evGW0@PBEsol predicts that a 2D slab of Ga4TeSeS2 (Pm, No. 6) (1 layer) has a computed E_g^dir of 3.081 eV. rVV10 predicts that half-Heusler NiTiGe has a computed E_g^dir of 1.343 eV. r²SCAN gives Ba4SSe3(11-20) surface (R-3m, No. 166) (9.2 Å film) a computed E_g^dir of 2.437 eV. r²SCAN gives the (100) surface of AgAlO2 (Pna21) (8.0 Å film) a computed E_g^dir of 1.600 eV.